Simulation summary

hexagonal CrCoN2 (space group No. 186) / hybrid DFT (HSE06) (remark: doubtful: a missing or small moment may come from starting with too little spin, or none) / average DOS within approximately ±0.2 eV of the Fermi level: 0.253 states/eV per atom